Crystal; Case; Theory; Remark; Kinetic energy of the slab (at 0.7 fs) [eV]; Kinetic energy of the slab (at 5.9 fs) [eV]; Kinetic energy of the slab (at 11 fs) [eV]; Kinetic energy of the slab (at 16.2 fs) [eV]; Kinetic energy of the slab (at 20.7 fs) [eV]; Kinetic energy of the slab (at 24.4 fs) [eV]
clean W(110) surface; one impact of a neutral 25 eV Cl atom, normally incident, aimed 0.87 Å from a top-layer W atom and 0.84 Å from one 2.1 Å deep, substrate temperature 0 K, depths relative to the highest substrate atom, negative above it; r2SCAN molecular dynamics; one trajectory, not a mean; 0.00; 0.00; 0.01; 0.03; 1.54; 5.46